Computed values

## diamond cubic Si (space group Fd-3m), (110) surface, 3.8 Å film, hydrogen-capped
PBEsol results
ionization potential: 5.08 eV

## ScInN2 (space group P4/mmm), (110) surface, 9.1 Å film
r2SCAN results
ionization potential: 3.88 eV

## (111)-oriented C surface (space group Fd-3m), 16.5 Å layer with hydrogen surface passivation
PBE0@PBE results
ionization potential: 4.34 eV

## (010)-oriented AsLiSe2 surface (space group Cc), slab thickness = 8.1 Å
PBE results
ionization potential: 5.23 eV

## alpha-SnO (space group P4/nmm), sheet, 4 layers
rev-vdW-DF2 results
ionization potential: 4.45 eV
expt.: SnO (P4/nmm): ionisation energy = 4.65 eV (film, p-type, measured in air, photoelectron spectroscopy in air)

## GaTaC2 (space group R3m), (11-20) surface, 8.6 Å film
PBE0@PBE results
ionization potential: 5.04 eV

## (11-20)-oriented CuPt-ordered AsGa2Sb surface, slab thickness = 8.5 Å
RPBE results
ionization potential: 4.65 eV

## (11-20)-oriented hexagonal antiperovskite Ba3NSb surface, slab thickness = 15.2 Å
PBE results
ionization potential: 2.27 eV